{"compound": "trigonal PdK2C2", "space_group": "P-3m1", "method": "PET-OMat-S+D3(BJ) (machine-learned potential)", "Hill-averaged shear modulus GH [GPa]": 15.36, "E_Hill [GPa]": 40.50, "stiffness matrix element C11 [GPa]": 38.86, "stiffness matrix element C12 [GPa]": 18.32, "stiffness matrix element C13 [GPa]": 13.36, "stiffness matrix element C33 [GPa]": 251.5}
{"compound": "ScTaO4", "space_group": "I-4m2", "method": "MACE-MPA-0 (machine-learned potential)", "Hill-averaged shear modulus GH [GPa]": 55.52, "E_Hill [GPa]": 149.8, "stiffness matrix element C11 [GPa]": 337.2, "stiffness matrix element C12 [GPa]": 103.9, "stiffness matrix element C13 [GPa]": 116.4, "stiffness matrix element C33 [GPa]": 189.5}
{"compound": "cubic ScInCs2Br6", "space_group": "Fm-3m", "method": "DFT (PBEsol)", "Hill-averaged shear modulus GH [GPa]": 5.45, "E_Hill [GPa]": 14.88, "stiffness matrix element C11 [GPa]": 41.82, "stiffness matrix element C12 [GPa]": 6.71, "stiffness matrix element C44 [GPa]": 1.79}
{"compound": "tetragonal TaTi2LaO8", "space_group": "I-4m2", "method": "MACE-MPA-0 (machine-learned potential)", "Hill-averaged shear modulus GH [GPa]": 25.18, "E_Hill [GPa]": 72.04, "stiffness matrix element C11 [GPa]": 290.1, "stiffness matrix element C12 [GPa]": 65.00, "stiffness matrix element C13 [GPa]": 124.1, "stiffness matrix element C33 [GPa]": 384.3}
{"compound": "SnCSi14", "space_group": "P-42m", "method": "GFN1-xTB (tight binding)", "Hill-averaged shear modulus GH [GPa]": 46.81, "E_Hill [GPa]": 120.5, "stiffness matrix element C11 [GPa]": 140.2, "stiffness matrix element C12 [GPa]": 70.91, "stiffness matrix element C13 [GPa]": 72.23, "stiffness matrix element C33 [GPa]": 136.9}
{"compound": "CdZnSe2", "space_group": "P3m1", "method": "DFT (PBEsol)", "Hill-averaged shear modulus GH [GPa]": 19.64, "E_Hill [GPa]": 52.80, "stiffness matrix element C11 [GPa]": 79.30, "stiffness matrix element C12 [GPa]": 42.51, "stiffness matrix element C13 [GPa]": 39.50}
{"compound": "orthorhombic ordered AuGa1.75Al0.25", "space_group": "Amm2", "method": "PET-OMat-S (machine-learned potential)", "Hill-averaged shear modulus GH [GPa]": 18.31, "E_Hill [GPa]": 50.74}
{"compound": "Pb3SnSeTe3", "space_group": "P4/mmm", "method": "PET-OMAD-S (machine-learned potential)", "Hill-averaged shear modulus GH [GPa]": 20.05, "E_Hill [GPa]": 51.32, "stiffness matrix element C11 [GPa]": 66.44, "stiffness matrix element C12 [GPa]": 48.54, "stiffness matrix element C13 [GPa]": 1.30, "stiffness matrix element C33 [GPa]": 114.7}
{"compound": "monoclinic GaCr2As", "space_group": "P21", "method": "PET-OMat-S (machine-learned potential)", "Hill-averaged shear modulus GH [GPa]": 73.60, "E_Hill [GPa]": 177.4, "Poisson's ratio from the Hill-averaged bulk and shear moduli": 0.205, "vL (polycrystal) [km/s]": 5.258, "speed of sound (shear waves, polycrystal) [km/s]": 3.203, "ΘD (elastic) [K]": 433.1}
{"compound": "tetragonal InBP2", "space_group": "P-4m2", "method": "PET-OMat-S (machine-learned potential)", "Hill-averaged shear modulus GH [GPa]": 47.35, "E_Hill [GPa]": 121.4, "stiffness matrix element C11 [GPa]": 152.8, "stiffness matrix element C12 [GPa]": 48.79, "stiffness matrix element C13 [GPa]": 65.85, "stiffness matrix element C33 [GPa]": 173.3}
{"compound": "rhombohedral Sc3AlO6", "space_group": "R3", "method": "MACE-MPA-0 (machine-learned potential)", "Hill-averaged shear modulus GH [GPa]": 89.80, "E_Hill [GPa]": 230.6, "stiffness matrix element C11 [GPa]": 320.7, "stiffness matrix element C12 [GPa]": 142.5, "stiffness matrix element C13 [GPa]": 104.3, "stiffness matrix element C33 [GPa]": 270.1}
{"compound": "cubic InN (indium nitride)", "space_group": "F-43m", "lab value": "InN (P63mc): Vickers hardness = 11.2 GPa", "method": "MACE-MPA-0 (machine-learned potential)", "Hill-averaged shear modulus GH [GPa]": 46.88, "E_Hill [GPa]": 123.4, "ΔE relative to the WZ phase [meV/atom]": 24.16, "Poisson's ratio from the Hill-averaged bulk and shear moduli": 0.316, "empirical Vickers hardness estimate [GPa]": 7.079, "vL (polycrystal) [km/s]": 5.138}
{"compound": "monoclinic ScMgSe2I", "space_group": "P2/m", "method": "DFT (PBEsol)", "Hill-averaged shear modulus GH [GPa]": 12.92, "E_Hill [GPa]": 34.03, "Poisson's ratio from the Hill-averaged bulk and shear moduli": 0.317, "vL (polycrystal) [km/s]": 3.335, "speed of sound (shear waves, polycrystal) [km/s]": 1.728}
{"compound": "monoclinic NiRuSi2", "space_group": "P21", "method": "DFT (PBE)", "Hill-averaged shear modulus GH [GPa]": 95.02, "E_Hill [GPa]": 247.7, "Poisson's ratio from the Hill-averaged bulk and shear moduli": 0.303, "vL (polycrystal) [km/s]": 6.799, "speed of sound (shear waves, polycrystal) [km/s]": 3.612, "ΘD (elastic) [K]": 520.5}
{"compound": "rhombohedral AlInO3", "space_group": "R-3c", "method": "MACE-MPA-0 (machine-learned potential)", "Hill-averaged shear modulus GH [GPa]": 49.84, "E_Hill [GPa]": 136.6, "stiffness matrix element C11 [GPa]": 288.2, "stiffness matrix element C12 [GPa]": 233.2, "stiffness matrix element C13 [GPa]": 80.22, "stiffness matrix element C33 [GPa]": 262.4}
{"compound": "monoclinic ordered Sn0.5Si0.5O2", "space_group": "P21", "method": "SevenNet-0 (machine-learned potential)", "Hill-averaged shear modulus GH [GPa]": 15.28, "E_Hill [GPa]": 31.99, "Poisson's ratio from the Hill-averaged bulk and shear moduli": 0.047, "vL (polycrystal) [km/s]": 3.025, "speed of sound (shear waves, polycrystal) [km/s]": 2.085, "ΘD (elastic) [K]": 264.8}